DFT results

Task: estimate the rev-vdW-DF2 result for the (1 0 1) surface of tetragonal Nb4PdTa5 (P4/mmm) (d_slab = 12.8 Å).
Answer: work function Φ 3.81 eV

Q: What does HSE06 give for tetragonal Si4VW (P4/mmm) (remark: doubtful: it includes the strain energy of another functional's geometry)?
A: The E_f is -0.42 eV/atom.

Task: estimate the r2SCAN+rVV10 result for the (1 0 0) surface of monoclinic Fe5Pd7 (C2/m) (d_slab = 19.8 Å) (remark: doubtful: it includes the strain energy of another functional's geometry).
Answer: surface energy 2.49 J/m^2

Task: estimate the optB88-vdW result for the (1 0 0) surface of tetragonal Hg3S4Sn (I-42m) (d_slab = 12.0 Å) (remark: doubtful: it includes the strain energy of another functional's geometry).
Answer: surface energy 0.62 J/m^2

Task: estimate the r²SCAN result for the (1 1 0) surface of cubic AlCuHfIr (F-43m) (d_slab = 11.0 Å).
Answer: calculated E_gap 0.00 eV

Q: What does PET-OMat-S (machine-learned potential) give for Al_B (site 3 of 3) in monoclinic B3Ti2 (C2/c) (substitution level 1/30)?
A: The substitution energy is 3.24 eV.

Q: What does r²SCAN give for monoclinic Ge5SnTe6 (Pm)?
A: The lattice constant a is 4.454 angstrom, the unit cell dimension b is 12.71 angstrom and the lattice constant c is 6.180 angstrom.

Task: estimate the MS2 result for 3R-Se2Ta.
Answer: density of electronic states g(E) within roughly 0.4 eV on either side of the Fermi level 0.639 states/eV per atom

Q: What does HSEsol give for the (0 1 0) surface of orthorhombic PtSbSe (Pmn2_1) (d_slab = 10.3 Å)?
A: The work function Φ is 4.47 eV.

Q: What does r²SCAN give for the (1 1 0) surface of Heusler InPd2Sc (d_slab = 6.9 Å)?
A: The density of electronic states g(E) within roughly 0.2 eV on either side of the Fermi level is 0.590 states/eV per atom.

Task: estimate the HSE12 result for a nanosheet of In2Te5(II) (1-layer-thick film).
Answer: calculated smallest direct gap 2.158 eV

Q: What does HSE06 give for the (1 0 0) surface of orthorhombic Ba2Bi2Sn (Cmc2_1) (d_slab = 9.4 Å)?
A: The calculated smallest direct gap is 0.855 eV.

Q: What does PBEsol give for orthorhombic ordered ScSe0.8S0.2 (Immm)?
A: The bulk modulus K is 94 GPa.

Task: estimate the r2SCAN+rVV10 result for trigonal LaO6PtSb (P312).
Answer: conduction-band effective mass 2.89 m_e

Q: What does PBEsol give for Pb_Nb in orthorhombic NbPdSi (Pnma) (Pb doping level: 25%)?
A: The density of electronic states g(E) within roughly 0.4 eV on either side of the Fermi level is 0.551 states/eV per atom.

Task: estimate the OFR2 result for Y2Rh2Au (P4/mbm) (remark: doubtful: it includes the strain energy of another functional's geometry).
Answer: E_f -0.77 eV/atom

Q: What does r²SCAN give for rhombohedral CoIr2Ru2 (R3m) (remark: doubtful)?
A: The E_f is 0.06 eV/atom.

Task: estimate the HSE06 result for orthorhombic HfNZr2 (Immm).
Answer: density of electronic states g(E) within roughly 0.2 eV on either side of the Fermi level 0.373 states/eV per atom and mean Fermi speed 4.878 10⁵ m/s

Task: estimate the PBEsol result for GdH3 (P-3c1) (remark: doubtful).
Answer: spin polarisation in the vicinity of the Fermi level 2.60 %

Task: estimate the TM result for Hg_Ga in triclinic Ag3Ca3Ga (P-1) (substitution level 1/4).
Answer: density of electronic states g(E) within roughly 0.4 eV on either side of the Fermi level 0.569 states/eV per atom

Task: estimate the HSE06 result for Sn_Pt in L12 CrPt3 (Pm-3m) (substitution level 1/24).
Answer: density of electronic states g(E) within roughly 0.4 eV on either side of the Fermi level 0.562 states/eV per atom, spin polarisation in the vicinity of the Fermi level 31.32 % and largest atomic spin magnetic moment 3.391 Bohr magnetons

Task: estimate the r²SCAN result for Bi_Mn in tetragonal MnSe4Yb2 (I4_1/amd) (substitution level 1/4) (remark: doubtful).
Answer: substitution energy 2.81 eV

Q: What does PBEsol give for C_Se in cadmoselite (CdSe) (substitution level 1/18) (remark: doubtful)?
A: The substitution energy is 6.14 eV.

Task: estimate the HISS result for the (100) surface of SrB2C2 (I4/mcm) (10.8 Å film) (remark: doubtful: it includes the strain energy of another functional's geometry).
Answer: surface energy 2.05 J/m^2

Q: What does TPSSh give for GaAs (P42/mnm)?
A: The calculated E_gap is 1.27 eV.
Experimentally, GaAs (F-43m) has a band gap of 1.42 eV (300 K, bulk).

Q: What does HISS give for the (1 1 0) surface of tetragonal Al5Ni3Pt2 (P4/mmm) (d_slab = 4.2 Å)?
A: The calculated E_gap is 0.00 eV.

Task: estimate the PBEsol result for monoclinic Cr5NaSe8 (C2/m) (remark: doubtful: it relaxed to a cell whose proportions differ from the given one's by over 8%).
Answer: largest atomic spin magnetic moment 2.934 Bohr magnetons

Task: estimate the r²SCAN result for Bi substituting for Sn in Mg2ScSn (P4/mmm) (1 in 8).
Answer: lattice constant a 4.368 angstrom, lattice constant c 4.569 angstrom, average bond length at the dopant site (12 nearest neighbors) 3.180 angstrom and volume change per atom 0.692 %

Q: What does r²SCAN give for cubic H6PtRb2 (Fm-3m)?
A: The calculated smallest direct gap is 4.396 eV.

Q: What does r²SCAN give for tetragonal Al5Fe3 (P4/mmm)?
A: The density of electronic states g(E) within roughly 0.4 eV on either side of the Fermi level is 0.641 states/eV per atom.

Task: estimate the LDA result for tetragonal Co4Ga3Zn (P4/mmm).
Answer: density of electronic states g(E) within roughly 0.4 eV on either side of the Fermi level 0.570 states/eV per atom

Task: estimate the HSE06 result for the (100) surface of YIr4Ge6 (I-42m) (9.9 Å film).
Answer: density of electronic states g(E) within roughly 0.2 eV on either side of the Fermi level 0.267 states/eV per atom